Simulation summary

At the rev-vdW-DF2//r²SCAN+rVV10 level, the reaction Cl* + H* → HCl(g) (recombinative desorption) at neighbouring atoms of two dimers in one row (Si-Cl and Si-H) on otherwise H-covered Si(001)-(2×1) with an in-plane strain of +3.0% (2.51 nm² cell) (remark: not checked against measurements) shows an overall reaction energy, products separated of 3.05 eV, an energy change of reaction up to the adsorbed products of 2.84 eV and a desorption energy of the gaseous product of 0.21 eV.
According to r²SCAN+rVV10, the reaction Si-O + H2O → Si-OH + H-O of one molecule with one Si-O bond in B-doped silica glass with B/Si = 4/15 (simulated as Si30B8O72) (at one 1.62 Å bond picked as typical, with the attacked Si bonded to 4 O, and the leaving O to 2 Si at an angle of 136° to the bond) (remark: this method missed its lab check on reaction energies; the glass is a bond-switching model) has a ΔE_rxn (vs. free molecule + empty glass, negative = favourable) of 0.25 eV.
At the rev-vdW-DF2 level, the reaction CH2CNH* → CH2CN* + H* on Ni/Si-terminated NiSi(111) (remark: not checked against measurements) shows a ΔE of reaction with adsorbates at infinite separation of -0.25 eV.
According to RPBE//rev-vdW-DF2, the reaction Ru(dmbd)(CO)* → Ru(dmbd)* + CO* on Ru(10-15) (dmbd: 2,3-dimethylbutadiene) (remark: this method puts whole depositions too far uphill) has a ΔE of reaction with adsorbates at infinite separation of 0.06 eV.